Computed values

DFT-PBE run on post-perovskite calcium iridate finished: spin polarisation near the Fermi level = -23.86 %, largest local spin magnetic moment μ_spin = 0.346 μB
PW91 run on MoSi₂Ti (space group Pmmm, #47) finished: formation energy = -0.32 eV per atom
DFT-PBEsol run on MoB₄ (molybdenum tetraboride) (space group Immm, #71) finished: lowest Γ-point phonon frequency excluding acoustic modes (imaginary reported as negative) = 329.9 cm⁻¹
PET-OMat-S (machine-learned potential) run on HfZrGe2O8 (space group P422) (remark: without LO-TO splitting) finished: top zone-centre optical mode = 762 cm⁻¹
DFT-PBEsol run on Co3PdSi4 (space group R3) finished: DOS near EF (about ±0.2 eV) = 0.434 states/eV per atom
GFN1-xTB (tight binding) run on GeO₈Ti₃ (space group Cm, #8), under biaxial strain of -1.5% in the (100) plane (remark: doubtful: it relaxed to a cell whose proportions differ from the given one's by over 8%) finished: hole effective mass mh* harmonically averaged over directions = 1.302 m_e, E_strain = 3.526 meV atom⁻¹, mean in-plane stress σ∥ (positive = tensile) = -3.661 GPa
DFT-PBE run on CNTaZr (space group R3m, #160) finished: DOS near EF (about ±0.2 eV) = 0.297 states/eV per atom, avg. Fermi velocity vF = 7.515 10⁵ m/s
GFN1-xTB (tight binding) run on ordered Si₀.₆₂₅Ge₀.₃₇₅ (space group P4̄3m, #215), -3% equibiaxial strain in (110), other strain components zero finished: E_strain = 26.47 meV atom⁻¹, mean in-plane stress σ∥ (positive = tensile) = -6.606 GPa
MACE-MPA-0+D3(BJ) (machine-learned potential) run on InAlN2 (space group Cm), +3% uniaxial strain along [100], other dimensions held finished: E_strain = 9.319 meV atom⁻¹, σ (uniaxial, tension positive) = 7.603 GPa
DFT (LDA) run on ClCu₃S₃Te (space group R3m, #160), under biaxial strain of -0.5% in the (112̄0) plane finished: hole effective mass mh* harmonically averaged over directions = 0.847 m_e
r2SCAN+rVV10 run on B2 CoFe (remark: doubtful: it includes the strain energy of another functional's geometry) finished: relative energy E_rel (reference: Cmmm structure) = -160.2 meV atom⁻¹
DFT-PBEsol run on F₅Mo₂ (space group C2/c, #15) (remark: not the ground state) finished: mass density = 4.371 g/cm^3, average nearest-neighbor distance ⟨dNN⟩ = 2.049 Å, lattice parameter a = 8.685 Å, cell parameter along the b axis = 7.787 Å, cell length c = 7.651 Å, β angle of the conventional unit cell = 122.6 deg